{"formula": "monoclinic HfO2", "sg": "No. 14", "case": "Sn–W defect pair (Sn_Hf–W_Hf), q = -2, S = 1, approximate C1 symmetry", "xc": "HSE06", "total spin-up minus spin-down population of the Hf atoms [electrons]": 0.07, "total spin-up minus spin-down population of the O atoms [electrons]": 0.44, "total spin-up minus spin-down population of the Sn atoms [electrons]": 0.00, "total spin-up minus spin-down population of the W atoms [electrons]": 1.49}